gaseous BH2N(C(CH3)(NCH3))(CH3) / PBE0-D3(BJ) / C-C distance 1.48 Å